Crystal, Functional, Remark, Result
film of BaTe3(001) on Cu3NbS4(100), r2SCAN+rVV10 with HSE06 band edges, -, band offset VBM(BaTe3) − VBM(Cu3NbS4) -0.557 eV; band offset CBM(BaTe3) − CBM(Cu3NbS4) -1.75 eV
film of GeSb2Te4(0001) on Cu2CdSnTe4(101), r2SCAN+rVV10 with HSE06 band edges, -, band offset VBM(GeSb2Te4) − VBM(Cu2CdSnTe4) 0.233 eV; band offset CBM(GeSb2Te4) − CBM(Cu2CdSnTe4) -0.0518 eV
R-3c NaNO3(0001) on P63/mmc WSe2(0001), r2SCAN+rVV10 with HSE06 band edges, -, band offset VBM(NaNO3) − VBM(WSe2) -2.45 eV; band offset CBM(NaNO3) − CBM(WSe2) 1.26 eV
film of GaP(110) on GdTaO4(001), r2SCAN+rVV10 with HSE06 band edges, 4f levels left out, band offset VBM(GaP) − VBM(GdTaO4) 3.46 eV; band offset CBM(GaP) − CBM(GdTaO4) 0.0723 eV
film of Pd3P2S8(0001) on Sr4As2O(001), r2SCAN+rVV10 with HSE06 band edges, -, band offset VBM(Pd3P2S8) − VBM(Sr4As2O) -1.74 eV; band offset CBM(Pd3P2S8) − CBM(Sr4As2O) -0.963 eV
"F-43m BAs(110) on Fd-3m Ge(110), fit 2", r2SCAN+rVV10 with HSE06 band edges, -, band offset VBM(BAs) − VBM(Ge) -0.0618 eV; band offset CBM(BAs) − CBM(Ge) 1.02 eV
film of Ca2Ta2O7(110) on CuGaS2(110), r2SCAN+rVV10 with HSE06 band edges, -, band offset VBM(Ca2Ta2O7) − VBM(CuGaS2) -1.16 eV; band offset CBM(Ca2Ta2O7) − CBM(CuGaS2) 0.366 eV
"P4mm BaTiO3(110) on P42/mnm MnF2(110), fit 2", r2SCAN+rVV10 with HSE06 band edges, -, band offset VBM(BaTiO3) − VBM(MnF2) -0.0838 eV; band offset CBM(BaTiO3) − CBM(MnF2) -1.62 eV
film of SnSe(010) [Cmcm] on InGaO3(11-20), r2SCAN+rVV10 with HSE06 band edges, -, band offset VBM(SnSe) − VBM(InGaO3) 2.96 eV; band offset CBM(SnSe) − CBM(InGaO3) 0.157 eV
film of SiO2(100) [I-42d] on cubic CsPbBr3(110), r2SCAN+rVV10 with HSE06 band edges, -, band offset VBM(SiO2) − VBM(CsPbBr3) -4.28 eV; band offset CBM(SiO2) − CBM(CsPbBr3) 2.53 eV
film of Ag2SiO3(001) on BeO(11-20), r2SCAN+rVV10 with HSE06 band edges, -, band offset VBM(Ag2SiO3) − VBM(BeO) 1.47 eV; band offset CBM(Ag2SiO3) − CBM(BeO) -6.11 eV
film of SrMg2Sb2(0001) on trigonal La2O3(0001), r2SCAN+rVV10 with HSE06 band edges, -, band offset VBM(SrMg2Sb2) − VBM(La2O3) 3.40 eV; band offset CBM(SrMg2Sb2) − CBM(La2O3) -0.584 eV